First-principles data

* Pd4MnCa2As3 in P-4m2: r2SCAN meta-GGA intraband plasma frequency 3.02 eV, root-mean-square Fermi velocity 3.70 ×10⁵ m/s, ρ_0λ product 21.2 ×10⁻¹⁶ Ω m², ħω_p,min 2.99 eV, ħω_p (max) 3.09 eV, ρλ product along the best axis 20.8 ×10⁻¹⁶ Ω m²